Simulation summary

| Crystal | Symmetry | Case | Theory | Density of states within about 0.4 eV of the Fermi energy [states/eV per atom] |
|---|---|---|---|---|
| ordered Hf0.5Ti0.5Ag | P4mm | Mo dopant on a Hf site, 1 in 8 | GGA-PBEsol | 0.618 |
| Ni2AlP | P2_1/c | - | HSE | 0.223 |